Calculated properties

## MgScPdZn [Imm2, #44]
SevenNet-0 (machine-learned potential) results
volume: 18 Å3/atom